Calculated properties

Experimentally, YSi (Cmcm) has a formation enthalpy of -135 kJ/mol (298 K). At the HSE06 hybrid DFT level, CrB-type YSi (remark: doubtful: it includes the strain energy of another functional's geometry) shows an energy of formation of -0.94 eV per atom.
At the PET-OMAD-S (machine-learned potential) level, Sc3Ir2In3 (P-62m, #189) shows an energy of formation of -0.70 eV per atom.
According to r2SCAN meta-GGA, MgYPd5P2 (P4/mmm, #123) has an energy of formation of -0.91 eV per atom.
According to MS1, BaGdO2 (R-3m, #166) (remark: doubtful: it includes the strain energy of another functional's geometry) has an energy of formation of -2.80 eV per atom.
According to r2SCAN+D3(BJ)-ATM+SOC, SrAu3Si2 (C2/m, #12) (remark: doubtful: it includes the strain energy of another functional's geometry) has an energy of formation of -0.45 eV per atom.
At the r2SCAN+D3(BJ) level, BeCd2SeTe2 (Imm2, #44) (remark: doubtful: it includes the strain energy of another functional's geometry) shows an energy of formation of -0.51 eV per atom.
According to PET-MAD-S 1.6 (machine-learned potential), Sc2SbSe (Pmmn, #59) has an energy of formation of -1.47 eV per atom.
According to PET-OMat-S (machine-learned potential), Mg4Zn3 (P63/m) has an energy of formation of -0.05 eV per atom.
At the DFT-LDA level, AuCuSn2 (P-3m1) (remark: doubtful: it includes the strain energy of another functional's geometry) shows an energy of formation of -0.06 eV per atom.
According to mBEEF, NaAuI3 (C2/m, #12) (remark: doubtful: it includes the strain energy of another functional's geometry) has an energy of formation of -0.72 eV per atom.
At the r2SCAN meta-GGA level, Li2CuSbS4 (Pc, #7) (remark: doubtful: it includes the strain energy of another functional's geometry) shows an energy of formation of -0.78 eV per atom.
At the DFT (PBEsol) level, La2Ni2Ga (C2/c) shows an energy of formation of -0.48 eV per atom.